formula	space group	system	theory	electronic DOS in a window of about ±0.4 eV centered on the Fermi energy [states/eV per atom]
rock-salt InAs	Fm$\bar{3}$m, no. 225	substitutional silicon impurity at the arsenic site, 6.25% Si-doped	TASK	0.483
Al$_5$Rh$_6$Ti	Cmmm, no. 65	-	r2SCAN meta-GGA	0.445